First-principles data

I4 La1 Tl1 (C2/m)
functional: r2SCAN+rVV10
computed band gap: 2.30 eV

Ba1 Cu2 Ga1 (R-3m), (10-17) surface plane
functional: PBE
surface energy: 0.72 J/m2

Ca1 Ni1 O3 (R-3)
functional: r2SCAN+U
density: 4.36 g/cm³
energy above competing phases: 115 meV/atom

Be1 Cd2 Te3 (Imm2)
functional: r2SCAN
volume: 30.5 Å³/atom

B1 CdO
functional: PBE
formation energy: -1.01 eV/atom
experiment: formation enthalpy = -60.86 kcal/mol, or -1.32 eV/atom (cubic, 298 K)

Ga1 Ge1 Li1 (P63mc)
functional: PBE
formation energy: -0.27 eV/atom

In1 Lu1 O4 Sr1 (Pnma), H_i defect
functional: the study of a defect (r2SCAN+rVV10, against HSE06's band edges)
defect's formation energy in mid-gap, under the growth that favours it: 0.64 eV
formation energy of interstitial H⁺ at the valence-band top, from H2 gas: -1.64 eV

Ir3Au/Os(0001) under −1.5% strain at 150 °C and 10000 Pa
functional: PBE
lowest exchange energy with the second layer: 0.43 eV
barrier of O + H: 1.27 eV
log10 of the cleaning time in seconds: 1.59